A Sc–Li defect pair (ScGa–LiGa) in wurtzite GaN [P63mc] (charge 0, spin 1, about Cs symmetry, nucleus: Ga with 4 N at 1.93 to 1.94 Å, 1.94 Å from the atom with the most spin, mean of 2 alike) was studied in HSE (remark: the isotropic part lacks core polarization), where its principal ⁶⁹Ga hyperfine value (smallest in size) equals -51.0 MHz, its principal ⁶⁹Ga hyperfine value (middle in size) equals -52.5 MHz and its principal ⁶⁹Ga hyperfine value (largest in size) equals -53.1 MHz.
Within HSE, Pt at the Ga position (PtGa) in beta-Ga2O3 (charge 0, spin 1/2, on the Ga site with 6 O at a mean 2.00 Å, about C1 symmetry, nucleus: Ga with 6 O at 1.89 to 2.11 Å, 3.1 Å from the atom with the most spin) (remark: the isotropic part lacks core polarization) is found to have a principal ⁶⁹Ga hyperfine value (smallest in size) of -21.6 MHz, a principal ⁶⁹Ga hyperfine value (middle in size) of -23.0 MHz and a principal ⁶⁹Ga hyperfine value (largest in size) of -23.8 MHz.